DFT results

the gas-phase reaction [AgEt]2 → 2 AgEt was studied in ωB97M(2)//PBE0-D3(BJ) (remark: not checked against measurements), where its reaction enthalpy for dissociation at 298 K equals 80.5 kJ mol⁻¹.